{"compound": "amorphous InGaZnO4 of low density (5.24 g/cm³)", "system": "O atom (bonded to 2 In and 1 Ga; 3.05 Å from the defect) at an O vacancy (charge +2; the missing O was bonded to 2 In and 2 Zn; nearest metals Zn at 2.3 Å, In at 2.5 Å, Zn at 3.1 Å, Ga at 3.3 Å and In at 3.3 Å)", "method": "LAK on r2SCAN geometries", "remark": "such values missed their lab check; a learned potential made the glass", "C_Q(¹⁷O) [MHz]": 4.97}